## wurtzite AlN with Zn on 25% of the cation sites and Ta on 12.5% of the cation sites, stress-free, one quasi-random Al30Zn12Ta6N48 cell
r²SCAN+rVV10 results
clamped static relative permittivity perpendicular to the c axis: 9.61
static dielectric tensor component ε33 at fixed strain: 12.16

## monoclinic zirconia, sulfur-on-oxygen substitution (S(O)), on the O site with 3 Zr neighbours at a mean 2.09 Å, net spin 0 μB at charge 0 and 1 μB at charge -1
HSE06 results
ε(0/−1) − Ev: 5.11 eV
Ec − ε(0/−1): 0.18 eV

## methylated a-SiO2 (SiOCH model) with 2.8 Si-CH3 and 1.4 OH per nm², dimethylbis(methylcyclopentadienyl)hafnium adsorbed, 1.45 nm² cell
transition-state theory on optB88-vdW//r²SCAN+rVV10 results
remark: not checked against measurements; one patch of a glass that a learned potential made; the slab may have a lower form
kB T² d ln k_des/dT for molecular desorption at 250 °C: 0.90 eV
decadic logarithm of the molecular desorption rate constant in s⁻¹ at 150 °C: 6.9
decadic logarithm of the molecular desorption rate constant in s⁻¹ at 250 °C: 9.0
decadic logarithm of the molecular desorption rate constant in s⁻¹ at 350 °C: 10.4
decadic logarithm of the molecular desorption rate constant in s⁻¹ at 450 °C: 11.3

## a-WO3 with 4.1 OH/nm² (W native oxide model), reaction MoCl5 → MoCl4* + Cl* at a full inhibitor layer of butylphosphonic acid (bound by BuPO3H2 + OH* → PC4H10O3* + H2O; 1.4 per nm²), less one molecule per cell,, 1.46 nm² cell
HSE06-D3(BJ)//r²SCAN+rVV10 results
remark: not checked against measurements; an unconfirmed saddle; one patch of a glass that a learned potential made
transition-state energy relative to the separated reactants: -0.98 eV
reaction barrier from the adsorbed state: 0.34 eV
transition-state energy difference between the inhibited and uninhibited surfaces (inhibited − uninhibited, each at its best site): -0.04 eV

## gaseous NbOBr2, name: dibromooxoniobium
ωB97M-V without VV10//ωB97X-D3(BJ) results
permanent electric dipole moment: 0.94 D

## clean Si(001)-2×1, band of the rock of SiH2 bonded to C and Ge (mixed with the rock of CH3 bonded to Si; one mode per cell) at the reacting site after the step SiH3CH3(g) → SiH2CH3* + H* (at the two atoms of one dimer (bare Si and bare Ge)), 2.4 nm² cell
rev-vdW-DF2 results
remark: not checked against measurements; the product may have lower forms
IIR per cell (E ⊥ surface): 1.2 km/mol

## amorphous In-Ga-Zn oxide (In:Ga:Zn = 5:1:6), O atom (neighbours Zn at 1.95 Å (which has 4 O), Zn at 1.95 Å (4 O), Zn at 2.02 Å (4 O), In at 2.26 Å (6 O); 2.46 Å from the defect) at an O vacancy holding two H (charge +1; as two H on metals; the missing O was bonded to 2 In and 1 Ga; nearest metals Ga at 1.7 Å, In at 2.1 Å, Zn at 3.1 Å, In at 3.3 Å and Zn at 3.3 Å)
r2SCAN results
remark: a learned potential made the glass; the structure isn't a minimum in HSE06; this form is never the stable one in HSE06
Fermi contact coupling A_iso of ¹⁷O: -44.2 MHz
¹⁷O HFC tensor principal value of least magnitude: -25.3 MHz
principal value of A(¹⁷O) with the second-largest magnitude: -25.6 MHz
largest-magnitude principal value of the ¹⁷O hyperfine tensor: -81.7 MHz

## amorphous phase of In-Ga-Zn-O with 5:1:3 cation stoichiometry, In atom (with a share of the trapped electrons; neighbours O at 2.07, 2.18, 2.29 and 2.46 Å; nearest metal In at 2.87 Å; 3.53 Å from the defect) at interstitial H (charge -1; as a hydroxyl; nearest metals Zn at 2.6 Å, In at 2.8 Å, In at 2.9 Å, In at 3.1 Å and In at 3.1 Å)
HSE06 ΔSCF on r²SCAN geometries results
remark: not checked against measurements; a learned potential made the glass; metals trap two of the electrons, and in HSE06 such forms are almost never as stable as charge +1; includes a lasting rearrangement of the glass; without the cell's charged background, about 0.2 eV higher per unit of positive charge
In 3d XPS binding energy shift vs. the mean over In atoms in the defect-free film: -0.14 eV